β-gallium oxide, neutral oxygen monovacancy (V$_\text{O}$) (on the site with bonds of Ga 1.87, Ga 2.01, Ga 2.08, Ga 2.08 Å), charge state 0 by RPA+ on HSE06's orbitals (remark: this method missed its lab check) -> formation energy with respect to 1/2 O$_2$ in the gas phase 5.40 eV
rhombohedral yttrium oxyfluoride, neutral fluorine monovacancy (V$_\text{F}$), charge state 0, unpaired electrons: 1 by RPA+ on r2SCAN's orbitals (remark: not checked against measurements) -> formation energy with respect to 1/2 F$_2$ in the gas phase 6.81 eV